DFT results

compound & symmetry & system & method & remark & result & experiment \\
\hline
AsSc4Te4 & C2/m, #12 & - & rev-vdW-DF2 & - & D(E) averaged from about 0.4 eV below to about 0.4 eV above EF 0.371 states/eV per atom & - \\
ordered Sc2Te2.5Se0.5 & C2, #5 & - & HSE & - & density ρ 5.080 g/cc; mean nearest-neighbour (NN) spacing 2.814 Å; a 12.44 Å; unit cell dimension b 7.184 Å; lattice parameter c 7.688 Å; angle β between the conventional lattice vectors a and c 121.4 degrees & - \\
ordered Si0.5Ge0.5 & Pmm2, #25 & point defect Mg_{Si} (site 3 of 5), 1/16 substitution & r²SCAN & - & ΔE_sub 1.73 eV & - \\
GaSi2Y2 & - & (100) surface slab, thickness: approx. 8 Å, indexing: ordered cell, substitution: La for outermost Y & HISS & - & D(E) averaged from about 0.2 eV below to about 0.2 eV above EF 0.446 states/eV per atom & - \\
HgMg2Se5Zn2 & I-4m2, #119 & (100) slab, 4.1 Å thick film & r²SCAN & - & ionization energy 5.74 eV & - \\
ordered PbSe0.5Te0.5 & P4/nmm, #129 & (101) slab, 8.4 Å thick film & GGA-PBEsol & - & surface energy γ 0.36 J/m² & - \\
CaIrO3-type magnesium metasilicate & - & point defect Ti_{Mg}, 1/10 substitution & r²SCAN & - & M_tot per cell 2 μB & - \\
HfSnZr & Pnma, #62 & neutral point defect V_{Sn}, 24-atom supercell, referenced to the pure elements & r²SCAN & - & formation enthalpy 3.75 eV & - \\
Ti6CuRhPt4 & I4/mmm & - & GGA-PBEsol & - & formation energy from the elements -0.75 eV atom⁻¹ & - \\
SnGe & P63mc & (10-10) surface, 3.7 Å film, hydrogen-capped & HSE12s & - & calculated minimum direct band gap 1.856 eV & - \\
AlV3 & P4/mmm, #123 & (110) slab, 8.6 Å thick film & GGA-PBEsol & - & D(E) averaged from about 0.2 eV below to about 0.2 eV above EF 1.058 states/eV per atom & - \\
BN2Sc & C2/m, #12 & (001) slab, 14.6 Å thick film & r2SCAN+rVV10 & doubtful: it includes the strain energy of another functional's geometry & surface energy γ 0.89 J/m² & - \\
RbK2Cl3 & Immm & (010) surface, 6.4 Å film & GGA-PBEsol & - & calculated minimum direct band gap 4.925 eV & - \\
W2Mo2P5As3 & Cm & neutral As vacancy (next to 2 Mo, 1 P and 1 W), 36-atom cell, from the pure elements & r²SCAN & - & formation enthalpy 3.00 eV & - \\
Hg2Te3Zn & I-4m2, #119 & (100) slab, 11.2 Å thick film & r²SCAN & - & surface energy γ 0.20 J/m² & - \\
B5P2AsSb2 & C2 & (100) surface, 11.5 Å film & HISS & - & calculated E_gap 1.01 eV & - \\
Mg4IrPdIn2 & P-6m2 & (11-20) surface, 9.2 Å film & r²SCAN & - & E_vac − EF 4.06 eV & - \\
Hf2RhRu & P4/mmm, #123 & - & vdW-DF3-opt2 & - & D(E) averaged from about 0.2 eV below to about 0.2 eV above EF 0.700 states/eV per atom; Fermi velocity averaged over the Fermi surface 4.134 10⁵ m/s; G_VRH 60.90 GPa; Young's modulus E in the Hill approximation 165.9 GPa; elastic stiffness coefficient c11 278.4 GPa; elastic stiffness coefficient c12 152.9 GPa & - \\
AsGe11Pt18 & Amm2, #38 & - & r²SCAN & - & D(E) averaged from about 0.4 eV below to about 0.4 eV above EF 0.373 states/eV per atom & - \\
As2Cu3La3Mg3P4 & Cm, #8 & - & PET-MAD-S 1.6 (machine-learned potential) & - & bulk modulus B0 70 GPa & - \\
CHf2Se & R3m, #160 & - & GGA-PBEsol & - & elastic stiffness coefficient c33 335.5 GPa; elastic stiffness coefficient c44 145.4 GPa; Hill-averaged Poisson ratio 0.208; polycrystalline P-wave velocity 5.337 km s⁻¹; isotropic aggregate VS 3.242 km s⁻¹; Debye temperature (elastic) 428.5 K & - \\
B4CaV & P6/mmm, #191 & (11-20) slab, 7.6 Å thick film & r²SCAN & - & D(E) averaged from about 0.2 eV below to about 0.2 eV above EF 0.292 states/eV per atom & - \\
La2Ni4GeSb3 & P-4m2 & As substituting for Sb (4-fold site), 1 in 12 & r²SCAN & - & D(E) averaged from about 0.4 eV below to about 0.4 eV above EF 0.518 states/eV per atom & - \\
PuO2 & Fm-3m & neutral O interstitial, 24-atom cell, Pu-rich & GGA-PBEsol & - & formation enthalpy 5.64 eV & - \\
1T-titanium(IV) sulfide & P-3m1, #164 & point defect La_{Ti}, 1/9 substitution & rVV10 & - & ΔE_sub 0.43 eV & - \\
Al2S2Te & I4_1md, #109 & - & r²SCAN & - & elastic stiffness coefficient c33 57.32 GPa; elastic stiffness coefficient c44 24.90 GPa; Hill-averaged Poisson ratio 0.205; polycrystalline P-wave velocity 4.434 km s⁻¹; isotropic aggregate VS 2.700 km s⁻¹; Debye temperature (elastic) 301.0 K & - \\
wurtzite boron phosphide & - & - & GFN1-xTB (tight binding) & - & calculated largest energy gap near the Fermi level 2.569 eV; calculated ε(lowest unoccupied) − ε(highest occupied) 2.569 eV & BP (F-43m): band gap 2.0 eV (298 K) \\
O6Ra2SnZr & Fm-3m, #225 & neutral point defect V_{Zr}, 40-atom host supercell & mBEEF & - & M_tot per cell 4 μB; maximum site-projected spin moment 0.316 μB & - \\
Al2GaN3 & I-4m2, #119 & (100) slab, 7.8 Å thick film & TM & doubtful: it includes the strain energy of another functional's geometry & surface energy γ 2.40 J/m² & - \\
Ni4Pt & I4/m, #87 & - & HSE & - & net magnetization 0.78 μB per atom & - \\
SSeSn & - & neutral point defect V_{Sn} (next to 4 S and 2 Se) in a sheet, 24-atom host supercell & rSCAN & - & ionization energy 6.00 eV & - \\
B2FeOs2Zr & Cmmm, #65 & - & HSE & - & net magnetization 0.45 μB per atom & - \\